First-principles data

crystal & space group & functional & remark & formation enthalpy [eV atom⁻¹] & experimental value \\
\hline
HfTiNbN₃ & P3m1, No. 156 & r2SCAN & doubtful: it includes the strain energy of another functional's geometry & -1.71 & - \\
ScMnGa₃ & P4/mmm, No. 123 & PBE & - & -0.38 & - \\
rock salt germanium monosulfide & Fm3̄m, No. 225 & rev-vdW-DF2 & - & -0.35 & GeS (orthorhombic, Pnma): formation enthalpy -69 kJ/mol \\
BaAl₂PbO₆ & R32, No. 155 & MS2 & doubtful: it includes the strain energy of another functional's geometry & -2.38 & - \\
ordered Ta₀.₂₅Nb₀.₇₅Se₂ & P3m1, No. 156 & PBE & doubtful: it includes the strain energy of another functional's geometry & -0.83 & - \\
KNaCoO2 & Cccm & PBE+U & - & -1.44 & - \\
Ti₂Al₃C₄ & P6₃/mmc, No. 194 & PBEsol & - & -0.43 & - \\
TaSi4C3Ge2 & R3m & r2SCAN & doubtful: it includes the strain energy of another functional's geometry & 0.12 & - \\